Relaxed structures from a DFT study of SiH3N(CH3)2 adsorbed on Si-terminated TaSi2(10-12) precovered with 15.7 F per nm²

They can include metastable forms and reference structures, such as a clean host or a free molecule. Learned potentials proposed many of the starting structures, and made any amorphous part.

A slab (F24Si60Ta27), relaxed in rev-vdW-DF2 with the first 45 atoms held:
111
Lattice="14.3049 0 0 -4.6427 10.6756 0 0 0 22.5" pbc="T T F"
Si 10.787 1.638 6
Si 6.519 2.264 6.038
Si -0.298 5.197 6
Si 9.74 5.822 6.038
Si 2.923 8.755 6
Si -1.344 9.381 6.038
Si 13.721 0.529 6.488
Si 2.636 4.087 6.488
Si 5.857 7.646 6.488
Ta 8.317 0.564 6.88
Si 4.068 1.101 6.86
Ta 11.538 4.123 6.88
Si 7.289 4.66 6.86
Ta 0.454 7.681 6.88
Si 10.509 8.218 6.86
Ta 0.257 3.004 7.31
Ta 3.478 6.563 7.31
Ta 6.698 10.121 7.31
Ta 1.67 0.107 7.74
Ta 4.891 3.665 7.74
Ta 8.112 7.224 7.74
Si 9.069 3.049 7.759
Si -2.015 6.607 7.759
Si 1.205 10.166 7.759
Si 12.182 1.921 8.132
Si 1.098 5.48 8.132
Si 4.319 9.038 8.132
Si 6.761 2.045 8.581
Si 2.493 2.671 8.62
Si 9.981 5.604 8.581
Si 5.714 6.229 8.62
Si -1.103 9.162 8.581
Si 8.935 9.788 8.62
Si 9.695 0.936 9.069
Si -1.389 4.494 9.069
Si 1.831 8.053 9.069
Si 0.042 1.508 9.442
Si 3.263 5.067 9.442
Si 6.483 8.625 9.442
Ta 4.291 0.971 9.461
Ta 7.512 4.53 9.461
Ta 10.733 8.088 9.461
Ta 10.536 3.411 9.891
Ta -0.548 6.97 9.891
Ta 2.672 10.528 9.891
Ta 11.935 0.533 10.333
Si 5.031 3.44 10.345
Ta 0.838 4.075 10.282
Ta 4.09 7.655 10.304
Si -2.815 10.554 10.349
Si 8.283 7.017 10.365
Si 8.181 2.353 10.734
Si 11.345 5.896 10.745
Si 0.292 9.454 10.704
Si 2.753 2.481 11.196
Si 5.948 6.031 11.157
Si 1.733 6.664 11.189
Si 9.201 9.585 11.171
Si 12.775 3.055 11.255
Si 4.921 10.236 11.26
Si 8.933 4.92 11.621
Si -2.214 8.494 11.646
Si 5.682 1.377 11.691
Ta 6.762 8.491 11.925
Ta 0.361 1.379 11.962
Ta 3.55 4.931 11.99
Si -0.848 5.423 12.046
Si 10.308 1.928 12.111
Si 2.454 9.008 12.112
Ta 3.342 0.228 12.395
Ta 6.646 3.855 12.397
Ta 9.82 7.364 12.476
Ta 0.064 7.959 12.799
Ta 7.911 0.989 12.896
Ta 11.103 4.38 12.868
Si 1.209 4.465 12.869
Si 12.392 0.716 13.005
Si 4.489 8.036 12.994
Si 7.054 6.354 13.527
F 3.984 6.456 13.547
F 0.761 2.994 13.634
F 7.335 9.816 13.626
Si 1.004 10.256 13.648
Si -3.861 10.613 14.041
F 3.442 1.795 14.102
Si 3.919 3.417 14.07
F 9.819 9.044 14.127
F 8.613 6.643 14.26
F -2.255 10.156 14.353
Si 11.956 2.452 14.524
F 5.505 3.11 14.485
Si 8.032 3.653 14.539
Si -2.873 6.905 14.518
F -1.367 7.668 14.549
F 9.637 4.169 14.585
Si 4.149 9.833 14.605
Si 1.209 6.571 14.739
F 11.94 5.352 14.828
F 8.206 2.004 14.902
F 6.234 6.452 14.927
F 5.578 0.189 15.154
F 0.395 0.451 15.499
F -1.107 2.833 15.471
F 3.32 3.871 15.479
F 5.474 9.934 15.504
F 10.837 1.997 15.594
F 2.548 6.606 15.59
F 0.244 5.707 15.685
F 3.073 9.244 15.66
F 7.603 4.159 15.987
F 10.904 7.335 15.957

A slab (F24Si60Ta27), relaxed in rev-vdW-DF2 with the first 45 atoms held:
111
Lattice="14.3049 0 0 -4.6427 10.6756 0 0 0 22.5" pbc="T T F"
Si 10.787 1.638 6
Si 6.519 2.264 6.038
Si -0.298 5.197 6
Si 9.74 5.822 6.038
Si 2.923 8.755 6
Si -1.344 9.381 6.038
Si 13.721 0.529 6.488
Si 2.636 4.087 6.488
Si 5.857 7.646 6.488
Ta 8.317 0.564 6.88
Si 4.068 1.101 6.86
Ta 11.538 4.123 6.88
Si 7.289 4.66 6.86
Ta 0.454 7.681 6.88
Si 10.509 8.218 6.86
Ta 0.257 3.004 7.31
Ta 3.478 6.563 7.31
Ta 6.698 10.121 7.31
Ta 1.67 0.107 7.74
Ta 4.891 3.665 7.74
Ta 8.112 7.224 7.74
Si 9.069 3.049 7.759
Si -2.015 6.607 7.759
Si 1.205 10.166 7.759
Si 12.182 1.921 8.132
Si 1.098 5.48 8.132
Si 4.319 9.038 8.132
Si 6.761 2.045 8.581
Si 2.493 2.671 8.62
Si 9.981 5.604 8.581
Si 5.714 6.229 8.62
Si -1.103 9.162 8.581
Si 8.935 9.788 8.62
Si 9.695 0.936 9.069
Si -1.389 4.494 9.069
Si 1.831 8.053 9.069
Si 0.042 1.508 9.442
Si 3.263 5.067 9.442
Si 6.483 8.625 9.442
Ta 4.291 0.971 9.461
Ta 7.512 4.53 9.461
Ta 10.733 8.088 9.461
Ta 10.536 3.411 9.891
Ta -0.548 6.97 9.891
Ta 2.672 10.528 9.891
Ta 11.926 0.512 10.283
Si 5.026 3.439 10.344
Ta 0.847 4.08 10.286
Ta 4.093 7.652 10.3
Si 8.28 7.019 10.35
Si -2.824 10.555 10.352
Si 8.176 2.357 10.736
Si 11.35 5.888 10.724
Si 0.295 9.459 10.694
Si 2.752 2.476 11.192
Si 5.949 6.04 11.173
Si 1.738 6.664 11.186
Si 9.186 9.612 11.193
Si 4.928 10.238 11.25
Si 12.806 3.074 11.25
Si 8.919 4.93 11.618
Si 5.679 1.376 11.694
Si -2.229 8.481 11.656
Ta 6.775 8.518 11.922
Ta 0.343 1.382 11.978
Ta 3.551 4.931 11.983
Si 10.351 1.885 12.077
Si -0.851 5.435 12.105
Si 2.468 9.008 12.101
Ta 3.341 0.218 12.399
Ta 6.637 3.854 12.397
Ta 9.768 7.366 12.421
Ta 11.135 4.372 12.844
Ta 0.083 7.98 12.784
Ta 7.915 0.976 12.887
Si 1.215 4.512 12.904
Si 12.393 0.872 13.013
Si 4.506 8.033 12.994
Si 7.114 6.391 13.513
F 4 6.458 13.548
F 0.804 2.981 13.605
F 7.265 10.004 13.601
Si 1.02 10.267 13.632
Si -3.855 10.568 14.039
F 3.444 1.787 14.092
Si 3.902 3.418 14.064
F 9.866 8.989 14.146
Si -2.701 6.521 14.171
F 8.673 6.622 14.257
F -2.234 10.147 14.342
F -1.386 7.586 14.418
F 5.493 3.133 14.476
Si 8.036 3.637 14.52
F 9.628 4.157 14.522
Si 4.127 9.822 14.596
F 12.167 1.472 14.746
Si 1.203 6.665 14.782
F 8.342 1.998 14.87
F 6.287 6.464 14.911
Si 12.17 3.269 15.037
F 5.623 0.231 15.129
F 0.414 0.431 15.494
F 3.301 3.849 15.479
F 5.426 10.048 15.516
F -0.668 3.383 15.646
F 2.563 6.565 15.594
F 11.121 6.574 15.705
F 3.071 9.201 15.654
F 0.168 5.987 15.803
F 7.611 4.11 15.978
F 11.229 3.184 16.325

A slab (F24Si60Ta27), relaxed in rev-vdW-DF2 with the first 45 atoms held:
111
Lattice="14.3049 0 0 -4.6427 10.6756 0 0 0 22.5" pbc="T T F"
Si 10.787 1.638 6
Si 6.519 2.264 6.038
Si -0.298 5.197 6
Si 9.74 5.822 6.038
Si 2.923 8.755 6
Si -1.344 9.381 6.038
Si 13.721 0.529 6.488
Si 2.636 4.087 6.488
Si 5.857 7.646 6.488
Ta 8.317 0.564 6.88
Si 4.068 1.101 6.86
Ta 11.538 4.123 6.88
Si 7.289 4.66 6.86
Ta 0.454 7.681 6.88
Si 10.509 8.218 6.86
Ta 0.257 3.004 7.31
Ta 3.478 6.563 7.31
Ta 6.698 10.121 7.31
Ta 1.67 0.107 7.74
Ta 4.891 3.665 7.74
Ta 8.112 7.224 7.74
Si 9.069 3.049 7.759
Si -2.015 6.607 7.759
Si 1.205 10.166 7.759
Si 12.182 1.921 8.132
Si 1.098 5.48 8.132
Si 4.319 9.038 8.132
Si 6.761 2.045 8.581
Si 2.493 2.671 8.62
Si 9.981 5.604 8.581
Si 5.714 6.229 8.62
Si -1.103 9.162 8.581
Si 8.935 9.788 8.62
Si 9.695 0.936 9.069
Si -1.389 4.494 9.069
Si 1.831 8.053 9.069
Si 0.042 1.508 9.442
Si 3.263 5.067 9.442
Si 6.483 8.625 9.442
Ta 4.291 0.971 9.461
Ta 7.512 4.53 9.461
Ta 10.733 8.088 9.461
Ta 10.536 3.411 9.891
Ta -0.548 6.97 9.891
Ta 2.672 10.528 9.891
Ta 11.925 0.524 10.307
Ta 0.866 4.123 10.337
Si 8.272 7.022 10.348
Ta 4.074 7.668 10.333
Si 5.043 3.437 10.35
Si -2.811 10.575 10.363
Si 8.154 2.331 10.73
Si 11.379 5.868 10.711
Si 0.328 9.472 10.719
Si 2.745 2.45 11.161
Si 12.798 3.094 11.229
Si 5.933 6.021 11.178
Si 9.196 9.602 11.196
Si 1.7 6.693 11.28
Si 4.893 10.215 11.256
Si 5.694 1.371 11.631
Si 8.93 4.933 11.618
Si -2.197 8.508 11.606
Ta 6.775 8.506 11.934
Ta 0.346 1.38 12.004
Ta 3.522 4.894 11.95
Si 10.254 1.916 12.114
Si 2.423 9.102 12.145
Si -0.839 5.495 12.163
Ta 3.418 0.225 12.437
Ta 6.656 3.859 12.409
Ta 9.797 7.357 12.413
Si 12.317 0.74 12.88
Ta 7.89 0.931 12.902
Ta 11.109 4.373 12.875
Ta 0.028 8.112 12.873
Si 4.518 7.86 12.965
Si 1.231 4.526 13.088
Si 7.192 6.382 13.506
F 0.878 2.881 13.602
F 4.036 6.344 13.613
Si -2.318 6.777 13.662
F 7.24 9.934 13.672
Si 3.887 3.412 14.033
F 3.634 1.721 14.061
F 9.942 8.938 14.144
Si -3.883 10.552 14.069
F 8.778 6.587 14.247
Si 4.191 9.664 14.375
F -2.24 10.29 14.377
F 6.224 0.537 14.516
Si 12.147 2.609 14.519
F 5.487 3.324 14.486
Si 8.088 3.56 14.534
F 9.68 4.106 14.569
F -1.565 7.905 14.643
Si 0.991 6.344 14.653
Si 1.045 9.609 14.701
F 8.424 1.946 14.89
F 11.717 5.628 14.857
F 6.394 6.464 14.923
F -0.884 2.9 15.443
F 3.214 3.733 15.446
F 2.637 9.208 15.366
F 0.293 0.333 15.524
F 11.157 1.845 15.541
F 2.335 6.508 15.522
F 5.119 9.661 15.682
F -0.076 5.878 15.767
F 7.641 4.04 15.986
F 0.3 9.746 16.107

A slab (F24Si60Ta27), relaxed in rev-vdW-DF2 with the first 45 atoms held:
111
Lattice="14.3049 0 0 -4.6427 10.6756 0 0 0 22.5" pbc="T T F"
Si 10.787 1.638 6
Si 6.519 2.264 6.038
Si -0.298 5.197 6
Si 9.74 5.822 6.038
Si 2.923 8.755 6
Si -1.344 9.381 6.038
Si 13.721 0.529 6.488
Si 2.636 4.087 6.488
Si 5.857 7.646 6.488
Ta 8.317 0.564 6.88
Si 4.068 1.101 6.86
Ta 11.538 4.123 6.88
Si 7.289 4.66 6.86
Ta 0.454 7.681 6.88
Si 10.509 8.218 6.86
Ta 0.257 3.004 7.31
Ta 3.478 6.563 7.31
Ta 6.698 10.121 7.31
Ta 1.67 0.107 7.74
Ta 4.891 3.665 7.74
Ta 8.112 7.224 7.74
Si 9.069 3.049 7.759
Si -2.015 6.607 7.759
Si 1.205 10.166 7.759
Si 12.182 1.921 8.132
Si 1.098 5.48 8.132
Si 4.319 9.038 8.132
Si 6.761 2.045 8.581
Si 2.493 2.671 8.62
Si 9.981 5.604 8.581
Si 5.714 6.229 8.62
Si -1.103 9.162 8.581
Si 8.935 9.788 8.62
Si 9.695 0.936 9.069
Si -1.389 4.494 9.069
Si 1.831 8.053 9.069
Si 0.042 1.508 9.442
Si 3.263 5.067 9.442
Si 6.483 8.625 9.442
Ta 4.291 0.971 9.461
Ta 7.512 4.53 9.461
Ta 10.733 8.088 9.461
Ta 10.536 3.411 9.891
Ta -0.548 6.97 9.891
Ta 2.672 10.528 9.891
Ta 11.926 0.526 10.33
Ta 0.847 4.111 10.341
Ta 4.075 7.673 10.332
Si 5.037 3.427 10.351
Si 8.28 7.01 10.366
Si -2.801 10.55 10.361
Si 8.154 2.343 10.744
Si 11.36 5.897 10.735
Si 0.309 9.473 10.723
Si 2.741 2.445 11.183
Si 5.931 6.008 11.151
Si 1.711 6.694 11.248
Si 9.202 9.572 11.168
Si 12.769 3.082 11.261
Si 4.907 10.23 11.276
Si 5.676 1.366 11.641
Si 8.93 4.918 11.63
Si -2.231 8.483 11.645
Ta 6.762 8.475 11.927
Ta 0.351 1.354 11.964
Ta 3.527 4.89 11.968
Si 10.257 1.948 12.12
Si -0.846 5.488 12.106
Si 2.404 9.106 12.147
Ta 3.393 0.213 12.444
Ta 6.644 3.852 12.412
Ta 9.812 7.356 12.48
Si 12.404 0.592 12.926
Ta 7.877 0.934 12.902
Ta 11.127 4.443 12.877
Ta 0.037 8.072 12.85
Si 1.198 4.441 13
Si 4.502 7.887 12.963
Si 7.052 6.34 13.53
F 4.011 6.352 13.579
F 0.736 2.91 13.675
F 7.3 9.786 13.695
Si 3.887 3.381 14.043
Si -3.883 10.623 14.044
F 3.578 1.696 14.089
Si 11.739 2.348 14.223
F 9.811 9.059 14.166
F 8.608 6.656 14.26
Si 4.158 9.675 14.385
F -2.277 10.199 14.393
F 6.206 0.524 14.518
F 5.479 3.235 14.495
Si 8.067 3.602 14.539
F 9.639 4.21 14.603
Si 1.06 6.323 14.578
Si -2.911 6.925 14.555
F -1.447 7.729 14.591
Si 1.017 9.596 14.689
F 8.443 1.987 14.874
F 11.887 5.368 14.865
F 6.251 6.428 14.945
F 3.214 3.732 15.45
F 2.621 9.198 15.364
F 0.339 0.53 15.474
F 2.391 6.486 15.465
F 11.133 1.999 15.675
F 0.041 5.733 15.683
F 5.102 9.691 15.683
F 7.597 4.045 15.996
F 10.826 7.335 15.985
F 0.283 9.725 16.104

A slab (C2F24H9NSi61Ta27), relaxed in rev-vdW-DF2 with the first 45 atoms held:
124
Lattice="14.3049 0 0 -4.6427 10.6756 0 0 0 27.5" pbc="T T F"
Si 10.787 1.638 6
Si 6.519 2.264 6.038
Si -0.298 5.197 6
Si 9.74 5.822 6.038
Si 2.923 8.755 6
Si -1.344 9.381 6.038
Si 13.721 0.529 6.488
Si 2.636 4.087 6.488
Si 5.857 7.646 6.488
Ta 8.317 0.564 6.88
Si 4.068 1.101 6.86
Ta 11.538 4.123 6.88
Si 7.289 4.66 6.86
Ta 0.454 7.681 6.88
Si 10.509 8.218 6.86
Ta 0.257 3.004 7.31
Ta 3.478 6.563 7.31
Ta 6.698 10.121 7.31
Ta 1.67 0.107 7.74
Ta 4.891 3.665 7.74
Ta 8.112 7.224 7.74
Si 9.069 3.049 7.759
Si -2.015 6.607 7.759
Si 1.205 10.166 7.759
Si 12.182 1.921 8.132
Si 1.098 5.48 8.132
Si 4.319 9.038 8.132
Si 6.761 2.045 8.581
Si 2.493 2.671 8.62
Si 9.981 5.604 8.581
Si 5.714 6.229 8.62
Si -1.103 9.162 8.581
Si 8.935 9.788 8.62
Si 9.695 0.936 9.069
Si -1.389 4.494 9.069
Si 1.831 8.053 9.069
Si 0.042 1.508 9.442
Si 3.263 5.067 9.442
Si 6.483 8.625 9.442
Ta 4.291 0.971 9.461
Ta 7.512 4.53 9.461
Ta 10.733 8.088 9.461
Ta 10.536 3.411 9.891
Ta -0.548 6.97 9.891
Ta 2.672 10.528 9.891
Ta 11.934 0.522 10.31
Si 5.006 3.452 10.348
Ta 0.842 4.064 10.262
Si 8.278 7.016 10.342
Ta 4.09 7.628 10.296
Si -2.813 10.569 10.36
Si 8.181 2.356 10.73
Si 11.353 5.89 10.703
Si 0.304 9.446 10.68
Si 2.739 2.498 11.239
Si 5.963 6.05 11.181
Si 1.734 6.627 11.16
Si 9.202 9.617 11.186
Si 12.794 3.068 11.261
Si 4.944 10.236 11.252
Si 8.909 4.94 11.612
Si 5.682 1.377 11.665
Si -2.206 8.483 11.655
Ta 6.797 8.508 11.926
Ta 0.349 1.399 11.986
Ta 3.519 4.957 12.04
Si 10.346 1.858 12.097
Si -0.891 5.476 12.111
Si 2.479 8.968 12.061
Ta 3.402 0.213 12.388
Ta 6.617 3.833 12.372
Ta 9.771 7.369 12.419
Ta 11.095 4.375 12.797
Ta 0.117 7.954 12.772
Ta 7.899 0.988 12.879
Si 1.14 4.555 12.869
Si 4.518 8.031 12.963
Si 12.403 0.913 13.125
Si 7.111 6.368 13.523
F 3.977 6.496 13.566
F 7.325 9.966 13.609
Si 1.088 10.223 13.635
F 0.696 3.093 13.688
Si -2.641 6.594 14.027
Si -3.8 10.574 14.017
F 3.867 1.752 14.06
F 9.923 8.989 14.133
Si 4.907 3.116 14.216
F 3.63 4.167 14.333
F 8.689 6.584 14.253
F -2.165 10.199 14.337
F -1.361 7.666 14.442
Si 7.968 3.63 14.496
F 9.633 4.034 14.464
Si 4.169 9.823 14.536
F 12.12 3.611 14.641
F 8.161 1.988 14.909
F 6.306 6.519 14.931
Si 1.123 6.886 15.025
Si 12.058 2.03 15.212
F 0.904 10.622 15.217
F 0.49 0.359 15.511
F 5.477 9.962 15.478
F 11.276 6.367 15.584
F 3.141 9.168 15.627
F 0.137 5.769 15.676
F 2.52 6.514 15.712
F 5.257 2.866 15.763
F 10.653 1.959 15.952
F 7.706 4.206 15.964
H 0.712 8.11 16.16
F 13.126 2.12 16.38
H -0.906 9.408 17.34
H 7.124 0.578 17.436
Si 0.324 8.636 17.64
H 5.375 0.761 17.717
C 6.301 0.345 18.132
H 3.6 9.097 18.228
H 0.16 7.344 18.35
N 1.535 9.58 18.344
C 2.738 8.965 18.903
H 6.511 0.84 19.095
H 2.586 7.889 19.061
H 2.977 9.43 19.873

A slab (C2F24H9NSi61Ta27), relaxed in rev-vdW-DF2 with the first 45 atoms held:
124
Lattice="14.3049 0 0 -4.6427 10.6756 0 0 0 27.5" pbc="T T F"
Si 10.787 1.638 6
Si 6.519 2.264 6.038
Si -0.298 5.197 6
Si 9.74 5.822 6.038
Si 2.923 8.755 6
Si -1.344 9.381 6.038
Si 13.721 0.529 6.488
Si 2.636 4.087 6.488
Si 5.857 7.646 6.488
Ta 8.317 0.564 6.88
Si 4.068 1.101 6.86
Ta 11.538 4.123 6.88
Si 7.289 4.66 6.86
Ta 0.454 7.681 6.88
Si 10.509 8.218 6.86
Ta 0.257 3.004 7.31
Ta 3.478 6.563 7.31
Ta 6.698 10.121 7.31
Ta 1.67 0.107 7.74
Ta 4.891 3.665 7.74
Ta 8.112 7.224 7.74
Si 9.069 3.049 7.759
Si -2.015 6.607 7.759
Si 1.205 10.166 7.759
Si 12.182 1.921 8.132
Si 1.098 5.48 8.132
Si 4.319 9.038 8.132
Si 6.761 2.045 8.581
Si 2.493 2.671 8.62
Si 9.981 5.604 8.581
Si 5.714 6.229 8.62
Si -1.103 9.162 8.581
Si 8.935 9.788 8.62
Si 9.695 0.936 9.069
Si -1.389 4.494 9.069
Si 1.831 8.053 9.069
Si 0.042 1.508 9.442
Si 3.263 5.067 9.442
Si 6.483 8.625 9.442
Ta 4.291 0.971 9.461
Ta 7.512 4.53 9.461
Ta 10.733 8.088 9.461
Ta 10.536 3.411 9.891
Ta -0.548 6.97 9.891
Ta 2.672 10.528 9.891
Ta 11.934 0.522 10.31
Si 5.006 3.452 10.349
Ta 0.842 4.064 10.262
Si 8.278 7.015 10.342
Ta 4.09 7.628 10.295
Si -2.813 10.569 10.36
Si 8.181 2.356 10.729
Si 11.353 5.89 10.704
Si 0.304 9.446 10.68
Si 2.739 2.498 11.239
Si 5.963 6.05 11.181
Si 1.734 6.627 11.161
Si 9.202 9.617 11.186
Si 12.794 3.068 11.261
Si 4.945 10.237 11.25
Si 8.909 4.94 11.612
Si 5.681 1.377 11.665
Si -2.205 8.483 11.655
Ta 6.798 8.508 11.926
Ta 0.349 1.399 11.986
Ta 3.519 4.957 12.04
Si 10.346 1.858 12.097
Si -0.891 5.476 12.111
Si 2.479 8.969 12.061
Ta 3.402 0.213 12.389
Ta 6.617 3.833 12.372
Ta 9.772 7.369 12.419
Ta 11.095 4.374 12.797
Ta 0.117 7.954 12.774
Ta 7.899 0.988 12.878
Si 1.14 4.554 12.869
Si 4.519 8.027 12.957
Si 12.403 0.913 13.125
Si 7.112 6.368 13.523
F 3.976 6.496 13.566
F 7.324 9.967 13.609
Si 1.088 10.223 13.637
F 0.696 3.093 13.688
Si -2.64 6.595 14.027
Si -3.8 10.574 14.017
F 3.869 1.751 14.06
F 9.923 8.989 14.133
Si 4.908 3.115 14.216
F 3.631 4.166 14.333
F 8.689 6.583 14.253
F -2.165 10.199 14.338
F -1.36 7.665 14.442
Si 7.968 3.629 14.496
F 9.633 4.033 14.464
Si 4.171 9.82 14.527
F 12.119 3.611 14.641
F 8.162 1.986 14.909
F 6.306 6.52 14.931
Si 1.126 6.884 15.027
Si 12.059 2.03 15.213
F 0.91 10.622 15.22
F 0.489 0.359 15.511
F 5.473 9.959 15.478
F 11.275 6.366 15.584
F 3.142 9.151 15.609
F 0.135 5.771 15.679
F 2.522 6.503 15.713
F 5.258 2.866 15.764
F 10.653 1.957 15.952
F 7.706 4.204 15.964
H 0.725 8.108 16.164
F 13.126 2.12 16.381
H 7.301 0.496 17.416
H -0.803 9.446 17.41
H 5.565 0.738 17.732
Si 0.409 8.632 17.663
C 6.484 0.288 18.127
H 3.718 8.974 18.162
N 1.674 9.527 18.336
H 0.227 7.338 18.366
C 2.869 8.866 18.858
H 2.684 7.795 19.013
H 6.731 0.771 19.087
H 3.15 9.315 19.826

A slab (C2F24H9NSi61Ta27), relaxed in rev-vdW-DF2 with the first 45 atoms held:
124
Lattice="14.3049 0 0 -4.6427 10.6756 0 0 0 27.5" pbc="T T F"
Si 10.787 1.638 6
Si 6.519 2.264 6.038
Si -0.298 5.197 6
Si 9.74 5.822 6.038
Si 2.923 8.755 6
Si -1.344 9.381 6.038
Si 13.721 0.529 6.488
Si 2.636 4.087 6.488
Si 5.857 7.646 6.488
Ta 8.317 0.564 6.88
Si 4.068 1.101 6.86
Ta 11.538 4.123 6.88
Si 7.289 4.66 6.86
Ta 0.454 7.681 6.88
Si 10.509 8.218 6.86
Ta 0.257 3.004 7.31
Ta 3.478 6.563 7.31
Ta 6.698 10.121 7.31
Ta 1.67 0.107 7.74
Ta 4.891 3.665 7.74
Ta 8.112 7.224 7.74
Si 9.069 3.049 7.759
Si -2.015 6.607 7.759
Si 1.205 10.166 7.759
Si 12.182 1.921 8.132
Si 1.098 5.48 8.132
Si 4.319 9.038 8.132
Si 6.761 2.045 8.581
Si 2.493 2.671 8.62
Si 9.981 5.604 8.581
Si 5.714 6.229 8.62
Si -1.103 9.162 8.581
Si 8.935 9.788 8.62
Si 9.695 0.936 9.069
Si -1.389 4.494 9.069
Si 1.831 8.053 9.069
Si 0.042 1.508 9.442
Si 3.263 5.067 9.442
Si 6.483 8.625 9.442
Ta 4.291 0.971 9.461
Ta 7.512 4.53 9.461
Ta 10.733 8.088 9.461
Ta 10.536 3.411 9.891
Ta -0.548 6.97 9.891
Ta 2.672 10.528 9.891
Ta 11.934 0.522 10.31
Si 5.006 3.452 10.348
Ta 0.842 4.065 10.262
Si 8.278 7.016 10.342
Ta 4.09 7.628 10.296
Si -2.813 10.569 10.36
Si 8.181 2.356 10.729
Si 11.353 5.89 10.703
Si 0.304 9.446 10.68
Si 2.739 2.499 11.239
Si 5.963 6.05 11.18
Si 1.734 6.628 11.16
Si 9.202 9.617 11.186
Si 12.794 3.068 11.261
Si 4.945 10.237 11.251
Si 8.909 4.941 11.612
Si 5.682 1.377 11.665
Si -2.206 8.483 11.655
Ta 6.797 8.508 11.926
Ta 0.349 1.4 11.986
Ta 3.519 4.957 12.04
Si 10.346 1.859 12.097
Si -0.891 5.476 12.111
Si 2.48 8.969 12.061
Ta 3.402 0.214 12.387
Ta 6.617 3.833 12.372
Ta 9.772 7.369 12.419
Ta 11.095 4.375 12.797
Ta 0.117 7.954 12.773
Ta 7.899 0.989 12.878
Si 1.14 4.557 12.87
Si 4.519 8.03 12.962
Si 12.403 0.913 13.125
Si 7.111 6.368 13.523
F 3.977 6.496 13.565
F 7.325 9.966 13.608
Si 1.087 10.224 13.633
F 0.696 3.095 13.688
Si -2.641 6.595 14.028
Si -3.8 10.575 14.017
F 3.867 1.752 14.059
F 9.923 8.991 14.134
Si 4.907 3.117 14.215
F 3.629 4.168 14.332
F 8.689 6.585 14.253
F -2.164 10.199 14.337
F -1.36 7.665 14.441
Si 7.967 3.63 14.496
F 9.632 4.034 14.464
Si 4.171 9.824 14.534
F 12.119 3.61 14.641
F 8.16 1.987 14.909
F 6.306 6.519 14.932
Si 1.126 6.894 15.03
Si 12.057 2.029 15.213
F 0.905 10.625 15.214
F 0.491 0.36 15.511
F 5.479 9.962 15.477
F 11.275 6.367 15.585
F 3.141 9.172 15.625
F 0.139 5.781 15.687
F 2.525 6.519 15.712
F 5.255 2.869 15.763
F 10.651 1.959 15.951
F 7.705 4.205 15.964
H 0.726 8.122 16.164
F 13.124 2.118 16.381
H -0.899 9.406 17.347
H 7.1 0.637 17.41
Si 0.346 8.657 17.644
H 5.35 0.789 17.698
C 6.284 0.392 18.111
H 3.62 9.184 18.209
N 1.547 9.626 18.332
H 0.21 7.368 18.365
C 2.763 9.038 18.888
H 6.49 0.896 19.07
H 2.633 7.959 19.051
H 2.997 9.511 19.855

A slab (C2F24H9NSi61Ta27), relaxed in rev-vdW-DF2 with the first 45 atoms held:
124
Lattice="14.3049 0 0 -4.6427 10.6756 0 0 0 27.5" pbc="T T F"
Si 10.787 1.638 6
Si 6.519 2.264 6.038
Si -0.298 5.197 6
Si 9.74 5.822 6.038
Si 2.923 8.755 6
Si -1.344 9.381 6.038
Si 13.721 0.529 6.488
Si 2.636 4.087 6.488
Si 5.857 7.646 6.488
Ta 8.317 0.564 6.88
Si 4.068 1.101 6.86
Ta 11.538 4.123 6.88
Si 7.289 4.66 6.86
Ta 0.454 7.681 6.88
Si 10.509 8.218 6.86
Ta 0.257 3.004 7.31
Ta 3.478 6.563 7.31
Ta 6.698 10.121 7.31
Ta 1.67 0.107 7.74
Ta 4.891 3.665 7.74
Ta 8.112 7.224 7.74
Si 9.069 3.049 7.759
Si -2.015 6.607 7.759
Si 1.205 10.166 7.759
Si 12.182 1.921 8.132
Si 1.098 5.48 8.132
Si 4.319 9.038 8.132
Si 6.761 2.045 8.581
Si 2.493 2.671 8.62
Si 9.981 5.604 8.581
Si 5.714 6.229 8.62
Si -1.103 9.162 8.581
Si 8.935 9.788 8.62
Si 9.695 0.936 9.069
Si -1.389 4.494 9.069
Si 1.831 8.053 9.069
Si 0.042 1.508 9.442
Si 3.263 5.067 9.442
Si 6.483 8.625 9.442
Ta 4.291 0.971 9.461
Ta 7.512 4.53 9.461
Ta 10.733 8.088 9.461
Ta 10.536 3.411 9.891
Ta -0.548 6.97 9.891
Ta 2.672 10.528 9.891
Ta 11.927 0.512 10.282
Si 5.024 3.446 10.339
Ta 0.842 4.067 10.261
Ta 4.093 7.654 10.306
Si 8.282 7.02 10.351
Si -2.822 10.553 10.351
Si 8.176 2.36 10.73
Si 11.358 5.888 10.727
Si 0.293 9.453 10.699
Si 2.753 2.485 11.191
Si 5.949 6.047 11.175
Si 1.735 6.658 11.197
Si 9.188 9.613 11.193
Si 12.808 3.083 11.252
Si 4.928 10.237 11.25
Si 8.919 4.935 11.618
Si 5.671 1.391 11.689
Si -2.214 8.477 11.663
Ta 6.776 8.519 11.924
Ta 0.347 1.388 11.975
Ta 3.55 4.936 11.986
Si 10.351 1.884 12.078
Si -0.831 5.456 12.126
Si 2.47 9.005 12.105
Ta 3.339 0.225 12.393
Ta 6.631 3.862 12.393
Ta 9.77 7.368 12.422
Ta 11.134 4.37 12.846
Ta 0.101 7.97 12.801
Ta 7.911 0.994 12.876
Si 1.225 4.511 12.858
Si 12.395 0.877 13.002
Si 4.5 8.019 13.005
Si 7.112 6.391 13.516
F 0.788 3.003 13.602
F 3.975 6.467 13.58
F 7.277 10.008 13.599
Si 1.014 10.29 13.612
Si -3.856 10.575 14.022
F 3.421 1.806 14.102
Si 3.892 3.437 14.065
Si -2.712 6.509 14.171
F 9.864 8.999 14.155
F 8.672 6.622 14.263
F -1.396 7.582 14.44
F -2.235 10.146 14.351
F 5.475 3.12 14.502
Si 8.017 3.638 14.517
F 9.616 4.136 14.525
Si 4.177 9.853 14.552
F 12.178 1.478 14.753
F 8.289 1.996 14.889
F 6.289 6.479 14.92
Si 12.172 3.27 15.033
Si 1.131 7.072 15.12
F 5.584 0.184 15.15
F 0.428 0.435 15.492
F 3.296 3.872 15.487
F 5.47 10.074 15.489
F -0.672 3.389 15.663
F 11.112 6.581 15.716
F 2.559 6.72 15.743
F 3.119 9.299 15.661
F 0.178 5.99 15.853
F 7.604 4.12 15.982
H 0.717 8.337 16.199
F 11.232 3.188 16.328
H 3.033 0.738 16.634
H -2.886 9.2 16.936
H 4.55 0.947 17.548
C 3.546 0.504 17.58
Si 0.424 8.864 17.711
N -1.019 9.736 17.8
C -2.32 9.072 17.872
H 1.613 9.707 17.961
H -2.199 7.996 18.055
H 2.98 0.973 18.401
H 0.33 7.567 18.423
H -2.916 9.506 18.692
